wurtzite Al0.75Sc0.25N with Ca on 8.33% of the cation sites and Zr on 8.33% of the cation sites, stress-free, one quasi-random Al28Sc12Zr4Ca4N48 cell, uniform polarization reversal through the layered hexagonal structure | DFT (PBEsol) (remark: the same calculation in r2SCAN+rVV10 missed its lab check; real films switch at far lower fields) | theoretical intrinsic coercivity from the steepest slope of the polarization-reversal path, forward: 7.9 MV/cm | E_c (intrinsic, max. path slope, backward): 7.1 MV/cm
polar orthorhombic (Pca21) HfO2 with Mg on 3.12% of the cation sites, compensating vacancies on 1.56% of the O sites and uncompensated vacancies on 1.56% of the O sites, stress-free, one quasi-random Hf31MgO62 cell, uniform polarization reversal through the tetragonal structure | r2SCAN+rVV10 (remark: this method missed its lab check; real films switch at far lower fields) | theoretical intrinsic coercivity from the steepest slope of the polarization-reversal path, forward: 17.1 MV/cm | E_c (intrinsic, max. path slope, backward): 14.5 MV/cm
polar orthorhombic (Pca21) Hf0.25Zr0.75O2 with Ba on 3.12% of the cation sites and compensating vacancies on 1.56% of the O sites, stress-free, one quasi-random Zr24Hf7BaO63 cell, uniform polarization reversal with oxygen crossing the cation planes, through Pbcm | DFT-LDA (remark: the same calculation in r2SCAN+rVV10 missed its lab check; real films switch at far lower fields) | theoretical intrinsic coercivity from the steepest slope of the polarization-reversal path, forward: 15.8 MV/cm | E_c (intrinsic, max. path slope, backward): 16.7 MV/cm
Sn-alloyed polar Pca2₁ HfO₂ with Sn on 6.25% of cation sites, (001) film at -2% biaxial strain, one quasi-random Hf30Sn2O64 cell, uniform polarization reversal with oxygen crossing the cation planes, through Pbcm | r2SCAN meta-GGA (remark: the same calculation in r2SCAN+rVV10 missed its lab check; real films switch at far lower fields) | theoretical intrinsic coercivity from the steepest slope of the polarization-reversal path, forward: 21.7 MV/cm | E_c (intrinsic, max. path slope, backward): 21.7 MV/cm
polar o-HfO₂ co-doped on the cation sublattice with La (6.25%) and Nb (6.25%), (001) film at +2% biaxial strain, one quasi-random Hf28La2Nb2O64 cell, uniform polarization reversal with the polar and spacer layers swapping roles | r2SCAN meta-GGA (remark: the same calculation in r2SCAN+rVV10 missed its lab check; real films switch at far lower fields) | theoretical intrinsic coercivity from the steepest slope of the polarization-reversal path, forward: 22.5 MV/cm | E_c (intrinsic, max. path slope, backward): 22.5 MV/cm
zinc- and titanium-codoped wurtzite AlN, with 16.7% and 16.7% of cation sites occupied, respectively, (0001) film at -1% biaxial strain, one quasi-random Al32Zn8Ti8N48 cell, uniform polarization reversal through the layered hexagonal structure | DFT (PBEsol) (remark: the same calculation in r2SCAN+rVV10 missed its lab check; real films switch at far lower fields) | theoretical intrinsic coercivity from the steepest slope of the polarization-reversal path, forward: 30.1 MV/cm | E_c (intrinsic, max. path slope, backward): 29.3 MV/cm
wz-GaN with a cation-site Dy concentration of 4.17%, stress-free, one quasi-random Ga46Dy2N48 cell, uniform polarization reversal through the layered hexagonal structure | r2SCAN meta-GGA (remark: the same calculation in r2SCAN+rVV10 missed its lab check; real films switch at far lower fields) | theoretical intrinsic coercivity from the steepest slope of the polarization-reversal path, forward: 37.5 MV/cm | E_c (intrinsic, max. path slope, backward): 37.5 MV/cm
zinc- and zirconium-codoped wurtzite AlN, with 8.33% and 8.33% of cation sites occupied, respectively, (0001) film at +1% biaxial strain, one quasi-random Al40Zn4Zr4N48 cell, uniform polarization reversal through the layered hexagonal structure | r2SCAN meta-GGA (remark: the same calculation in r2SCAN+rVV10 missed its lab check; real films switch at far lower fields) | theoretical intrinsic coercivity from the steepest slope of the polarization-reversal path, forward: 27.1 MV/cm | E_c (intrinsic, max. path slope, backward): 27.2 MV/cm
polar orthorhombic (Pca21) HfO2 with La on 6.25% of the cation sites and compensating vacancies on 1.56% of the O sites, (111) film at -3% biaxial strain, one quasi-random Hf30La2O63 cell, uniform polarization reversal with the polar and spacer layers swapping roles | r2SCAN meta-GGA (remark: the same calculation in r2SCAN+rVV10 missed its lab check; real films switch at far lower fields) | theoretical intrinsic coercivity from the steepest slope of the polarization-reversal path, forward: 8.5 MV/cm | E_c (intrinsic, max. path slope, backward): 6.6 MV/cm
Pca2₁ ZrO₂ with an uncompensated oxygen-vacancy concentration of 1.56% of the O sublattice, (001) film at -2% biaxial strain, Zr32O63 cell, uniform polarization reversal with the polar and spacer layers swapping roles | DFT-LDA (remark: the same calculation in r2SCAN+rVV10 missed its lab check; real films switch at far lower fields) | theoretical intrinsic coercivity from the steepest slope of the polarization-reversal path, forward: 10.3 MV/cm | E_c (intrinsic, max. path slope, backward): 9.9 MV/cm
zinc- and titanium-codoped wurtzite AlN, with 8.33% and 8.33% of cation sites occupied, respectively, (0001) film at -3% biaxial strain, one quasi-random Al40Zn4Ti4N48 cell, uniform polarization reversal through the layered hexagonal structure | DFT (PBEsol) (remark: the same calculation in r2SCAN+rVV10 missed its lab check; real films switch at far lower fields) | theoretical intrinsic coercivity from the steepest slope of the polarization-reversal path, forward: 43.4 MV/cm | E_c (intrinsic, max. path slope, backward): 43.0 MV/cm
zinc- and hafnium-codoped wurtzite Al₀.₇₅Sc₀.₂₅N, with 2.08% and 2.08% of cation sites occupied, respectively, stress-free, one quasi-random Al34Sc12HfZnN48 cell, uniform polarization reversal through the layered hexagonal structure | r2SCAN meta-GGA (remark: the same calculation in r2SCAN+rVV10 missed its lab check; real films switch at far lower fields) | theoretical intrinsic coercivity from the steepest slope of the polarization-reversal path, forward: 17.8 MV/cm | E_c (intrinsic, max. path slope, backward): 16.8 MV/cm
polar orthorhombic (Pca21) HfO2 with Mg on 6.25% of the cation sites and Ta on 12.5% of the cation sites, stress-free, one quasi-random Hf26Ta4Mg2O64 cell, uniform polarization reversal with the polar and spacer layers swapping roles | DFT (PBEsol) (remark: the same calculation in r2SCAN+rVV10 missed its lab check; real films switch at far lower fields) | theoretical intrinsic coercivity from the steepest slope of the polarization-reversal path, forward: 10.7 MV/cm | E_c (intrinsic, max. path slope, backward): 14.8 MV/cm
Pca2₁ Hf₀.₅Zr₀.₅O₂ with an uncompensated oxygen-vacancy concentration of 3.12% of the O sublattice, (001) film at -2% biaxial strain, one quasi-random Hf16Zr16O62 cell, uniform polarization reversal with the polar and spacer layers swapping roles | r2SCAN meta-GGA (remark: the same calculation in r2SCAN+rVV10 missed its lab check; real films switch at far lower fields) | theoretical intrinsic coercivity from the steepest slope of the polarization-reversal path, forward: 14.4 MV/cm | E_c (intrinsic, max. path slope, backward): 11.4 MV/cm
polar o-Hf₀.₅Zr₀.₅O₂ with 6.25% of the cations replaced by Ca and 3.12% of the O sites left vacant as compensation, (111) film at -2% biaxial strain, one quasi-random Hf15Zr15Ca2O62 cell, uniform polarization reversal with the polar and spacer layers swapping roles | r2SCAN+rVV10 (remark: this method missed its lab check; real films switch at far lower fields) | theoretical intrinsic coercivity from the steepest slope of the polarization-reversal path, forward: 9.4 MV/cm | E_c (intrinsic, max. path slope, backward): 4.0 MV/cm
polar orthorhombic (Pca21) HfO2 with Ti on 12.5% of the cation sites, (001) film at -2% biaxial strain, one quasi-random Hf28Ti4O64 cell, uniform polarization reversal through the tetragonal structure | r2SCAN+rVV10 (remark: this method missed its lab check; the tetragonal structure is distorted; real films switch at far lower fields) | theoretical intrinsic coercivity from the steepest slope of the polarization-reversal path, forward: 16.1 MV/cm | E_c (intrinsic, max. path slope, backward): 27.2 MV/cm
wurtzite AlN with Ca on 4.17% of the cation sites and Ge on 4.17% of the cation sites, stress-free, one quasi-random Al44Ca2Ge2N48 cell, uniform polarization reversal through the layered hexagonal structure | DFT (PBEsol) (remark: the same calculation in r2SCAN+rVV10 missed its lab check; real films switch at far lower fields) | theoretical intrinsic coercivity from the steepest slope of the polarization-reversal path, forward: 28.3 MV/cm | E_c (intrinsic, max. path slope, backward): 28.7 MV/cm
magnesium- and tungsten-codoped wurtzite AlN, with 12.5% and 4.17% of cation sites occupied, respectively, stress-free, one quasi-random Al40Mg6W2N48 cell, uniform polarization reversal through the layered hexagonal structure | r2SCAN meta-GGA (remark: the same calculation in r2SCAN+rVV10 missed its lab check; real films switch at far lower fields) | theoretical intrinsic coercivity from the steepest slope of the polarization-reversal path, forward: 21.2 MV/cm | E_c (intrinsic, max. path slope, backward): 21.9 MV/cm
polar o-Hf₀.₅Zr₀.₅O₂ with 6.25% of the cations replaced by Lu and 1.56% of the O sites left vacant as compensation, (111) film at -2% biaxial strain, one quasi-random Hf15Zr15Lu2O63 cell, uniform polarization reversal with the polar and spacer layers swapping roles | r2SCAN+rVV10 (remark: this method missed its lab check; real films switch at far lower fields) | theoretical intrinsic coercivity from the steepest slope of the polarization-reversal path, forward: 8.9 MV/cm | E_c (intrinsic, max. path slope, backward): 8.1 MV/cm
wz-ZnO with a cation-site Be concentration of 25%, (0001) film at -2% biaxial strain, one quasi-random Zn36Be12O48 cell, uniform polarization reversal through the layered hexagonal structure | DFT-LDA (remark: the same calculation in r2SCAN+rVV10 missed its lab check; real films switch at far lower fields) | theoretical intrinsic coercivity from the steepest slope of the polarization-reversal path, forward: 44.8 MV/cm | E_c (intrinsic, max. path slope, backward): 47.2 MV/cm
wurtzite AlN with Zr on 6.25% of the cation sites and compensating vacancies on 2.08% of the cation sites, (0001) film at +1% biaxial strain, one quasi-random Al44Zr3N48 cell, uniform polarization reversal through the layered hexagonal structure | DFT-LDA (remark: the same calculation in r2SCAN+rVV10 missed its lab check; real films switch at far lower fields) | theoretical intrinsic coercivity from the steepest slope of the polarization-reversal path, forward: 24.0 MV/cm | E_c (intrinsic, max. path slope, backward): 24.1 MV/cm
polar o-ZrO₂ co-doped on the cation sublattice with Si (3.12%) and Sn (3.12%), stress-free, one quasi-random Zr30SiSnO64 cell, uniform polarization reversal with the polar and spacer layers swapping roles | r2SCAN+rVV10 (remark: this method missed its lab check; real films switch at far lower fields) | theoretical intrinsic coercivity from the steepest slope of the polarization-reversal path, forward: 6.0 MV/cm | E_c (intrinsic, max. path slope, backward): 5.9 MV/cm
Hf,C-codoped wurtzite AlN with 2.08% of the cation sites occupied by Hf and 2.08% of the anion sites by C, stress-free, one quasi-random Al47HfCN47 cell, uniform polarization reversal through the layered hexagonal structure | DFT (PBEsol) (remark: the same calculation in r2SCAN+rVV10 missed its lab check; real films switch at far lower fields) | theoretical intrinsic coercivity from the steepest slope of the polarization-reversal path, forward: 26.3 MV/cm | E_c (intrinsic, max. path slope, backward): 25.5 MV/cm
wz-ZnO with a cation-site Be concentration of 8.33%, (0001) film at -1% biaxial strain, one quasi-random Zn44Be4O48 cell, uniform polarization reversal through the layered hexagonal structure | r2SCAN+rVV10 (remark: this method missed its lab check; real films switch at far lower fields) | theoretical intrinsic coercivity from the steepest slope of the polarization-reversal path, forward: 35.4 MV/cm | E_c (intrinsic, max. path slope, backward): 36.0 MV/cm